Calculations on the third transition state in the aqueous cleavage of the B-O bond of BF2-OSi(OH)3 (a cluster model of borosilicate glass) by F⁻ (3 further explicit waters, etchant at 1 mol/L, associative path; at this point: B-F forms and B-O breaks) with B3LYP-D4/C-PCM yield a B–O(leaving group) distance of 2.619 Å, an absolute value of the imaginary frequency of 167 cm⁻¹, a B···F distance for the bond being formed of 2.451 Å and a ∠(incoming group···central atom–leaving group) of 165 degrees.

Calculations on the second intermediate in the aqueous cleavage of the B-O bond of B(OH)2-OSi(OH)3 (a cluster model of borosilicate glass) by HCl (3 further explicit waters, etchant at 1 mol/L, its parts already together, associative path; at this point: adduct) with B3LYP-D4/C-PCM yield a B–O(leaving group) distance of 1.538 Å, a new B–Cl bond length of 1.962 Å and a ∠(new bond, bond to LG) of 104 degrees.

With ωB97X-D3(BJ), we obtain for gaseous BOF2 (name: difluorooxoboron) a B–O separation of 1.366 Å, a r(B-F) (center to ligand) of 1.321 Å, a F–B–F angle of 121 degrees and an angle subtended at B by F and O of 119 degrees.

With B3LYP-D4/C-PCM, we obtain for the intermediate in the aqueous cleavage of the B-O bond of [B(OH)2F-OSiH3]⁻ (a cluster model of borosilicate glass) by acid hydrolysis with H3O⁺ (3 further explicit waters, etchant at 1 mol/L, dissociative path; at this point: with the bond broken and nothing in its place) a B–O(leaving group) distance of 4.072 Å.

With B3LYP-D4/C-PCM, we obtain for the first transition state in the aqueous cleavage of the B-O bond of B(OH)2-OPO(OH)2 (a cluster model of borophosphosilicate glass) by HF2⁻ (3 further explicit waters, etchant at 1 mol/L, associative path; at this point: B-F forms and H transfer) a B–O(leaving group) distance of 1.416 Å, an absolute value of the imaginary frequency of 323 cm⁻¹, a B···F distance for the bond being formed of 2.044 Å and a ∠(incoming group···central atom–leaving group) of 96 degrees.

Calculations on the third transition state in the aqueous cleavage of the B-O bond of B(OH)2-OSi(OH)3 (a cluster model of borosilicate glass) by NH3 (3 further explicit waters, etchant at 1 mol/L, associative path; at this point: B-O breaks) with B3LYP-D4/C-PCM yield a B–O(leaving group) distance of 1.963 Å and an absolute value of the imaginary frequency of 178 cm⁻¹.

Calculations on the second transition state in the aqueous cleavage of the B-O bond of B(OH)2-OSi(OH)3 (a cluster model of borosilicate glass) by NH3 (3 further explicit waters, etchant at 1 mol/L, associative path; at this point: 3 H transfers) with B3LYP-D4/C-PCM yield a B–O(leaving group) distance of 1.499 Å and an absolute value of the imaginary frequency of 616 cm⁻¹.

Calculations on the third transition state in the aqueous cleavage of the B-O bond of B(OH)2-OSi(OH)3 (a cluster model of borosilicate glass) by water (helped by acetic acid) (3 further explicit waters, etchant at 1 mol/L, associative path; at this point: B-O breaks) with B3LYP-D4/C-PCM yield a B–O(leaving group) distance of 1.777 Å and an absolute value of the imaginary frequency of 62 cm⁻¹.

Calculations on gaseous BOF (name: fluorooxoboron) with ωB97X-D3(BJ) yield a B–O separation of 1.208 Å, a B–F separation of 1.289 Å and an angle subtended at B by F and O of 180 degrees.

With PBE0-D3(BJ), we obtain for gaseous B(OH) a coordination bond length B-O, central atom to ligand of 1.296 Å, an IAO atomic charge at the B centre of 0.14 e and a q(B) of the central atom from Bader analysis of 0.86 e.

Calculations on the intermediate in the aqueous cleavage of the B-O bond of B(OH)2-OSi(OH)3 (a cluster model of borosilicate glass) by F⁻ with NH4⁺ (3 further explicit waters, etchant at 1 mol/L, its parts already together, associative path; at this point: adduct) with B3LYP-D4/C-PCM yield a B–O(leaving group) distance of 1.446 Å, a new B–F bond length of 1.472 Å and a ∠(new bond, bond to LG) of 107 degrees.

Calculations on the third transition state in the aqueous cleavage of the B-O bond of B(OH)2-OSi(OH)3 (a cluster model of borosilicate glass) by HF with H3PO4 (3 further explicit waters, etchant at 1 mol/L, its parts already together, associative path; at this point: B-O breaks) with B3LYP-D4/C-PCM yield a B–O(leaving group) distance of 1.913 Å and an absolute value of the imaginary frequency of 202 cm⁻¹.

With B3LYP-D4/C-PCM, we obtain for the first transition state in the aqueous cleavage of the B-O bond of [B(OH)3-OSiH3]⁻ (a cluster model of borosilicate glass) by F⁻ (3 further explicit waters, etchant at 1 mol/L, dissociative path; at this point: B-O breaks) (remark: continuum solvation is poor at so high a charge) a B–O(leaving group) distance of 2.080 Å and an absolute value of the imaginary frequency of 240 cm⁻¹.

Calculations on the first transition state in the aqueous cleavage of the B-O bond of B(OH)2-OSi(OH)3 (a cluster model of borosilicate glass) by water (helped by H2PO4⁻) (3 further explicit waters, etchant at 1 mol/L, associative path; at this point: B-O forms) with B3LYP-D4/C-PCM yield a B–O(leaving group) distance of 1.391 Å, an absolute value of the imaginary frequency of 241 cm⁻¹, a B···O distance for the bond being formed of 1.969 Å and a ∠(incoming group···central atom–leaving group) of 99 degrees.

Calculations on the third transition state in the aqueous cleavage of the B-O bond of B(OH)2-OPO(OH)2 (a cluster model of borophosphosilicate glass) by water (helped by H3PO4) (3 further explicit waters, etchant at 1 mol/L, associative path; at this point: B-O breaks) with B3LYP-D4/C-PCM yield a B–O(leaving group) distance of 1.878 Å and an absolute value of the imaginary frequency of 196 cm⁻¹.

Calculations on the second intermediate in the aqueous cleavage of the B-O bond of B(OH)2-OSi(OH)3 (a cluster model of borosilicate glass) by H3PO4 with H3O⁺ (3 further explicit waters, etchant at 1 mol/L, its parts already together, associative path; at this point: adduct) with B3LYP-D4/C-PCM yield a B–O(leaving group) distance of 1.624 Å.